Calculated properties

| compound | symmetry | case | functional | remark | density of states within about 0.2 eV of the Fermi level [states/eV per atom] |
|---|---|---|---|---|---|
| PdZn3 | I4/mmm | (100) surface, 9.4 Å film | optB88-vdW | doubtful | 0.239 |